{"compound": "Tl4ZrS4", "space_group": "C2/m", "system": "P substituting for S (P_{S}) (2-fold site), sublattice concentration 1/12", "method": "HSE06", "remark": "doubtful: it includes the strain energy of another functional's geometry", "substitution energy E_sub [eV]": 2.64}